Calculated properties

PET-OMat-S (machine-learned potential) gives IrCoGa2 (space group P4/mmm) a bulk modulus K of 188 GPa.